PBE+D3 predicts that Au3CdP6 (C2) (remark: doubtful: it includes the strain energy of another functional's geometry) has a ΔHf of -0.12 eV per atom.
r2SCAN+D4 predicts that Ga3In5P3Sb5 (Pm) (remark: doubtful: it includes the strain energy of another functional's geometry) has a ΔHf of -0.21 eV per atom.
PBEsol gives TiN a ΔHf of -1.96 eV per atom. Experiment gives it a formation enthalpy of -338 kJ/mol, or -1.75 eV/atom (cubic, 298 K).
PET-OMAD-S+D3(BJ) (machine-learned potential) predicts that Hf3SSe5 (Cm) has a ΔHf of -1.37 eV per atom.
PET-MAD-S 1.6+D3(BJ) (machine-learned potential) gives Al6GaYIn4N12 (P1) a ΔHf of -1.03 eV per atom.
r²SCAN gives HfZrPb2O6 (R3m) a ΔHf of -2.81 eV per atom.
PBEsol gives rhombohedral AlLaO3 (R-3c) a ΔHf of -3.42 eV per atom. When it is measured, the formation enthalpy is -3588 kJ/mol for La2Al2O6 (298 K).
PET-OMat-S (machine-learned potential) gives Al4InP3As2 (R3m) a ΔHf of -0.48 eV per atom.